First-principles data

Crystal & Symmetry & Theory & Remark & ΔE relative to Cmcm [meV/atom] \\
\hline
ZrSi2 & P6/mmm & HSE & doubtful: it includes the strain energy of another functional's geometry & 416.2 \\